Calculated properties

According to LDA, Hf₂ZrNbS₈ [No. 111] (under 5 GPa pressure) has a volume of 18.3 Å³/atom.
According to HSE06@PBE, wurtzite AlSb (strained +4.5% in shear between [112̄0] and [0001]) has a theoretical direct band gap of 1.429 eV. As measured, unstrained AlSb (F-43m) has a smallest direct gap of 2.3 eV (300 K).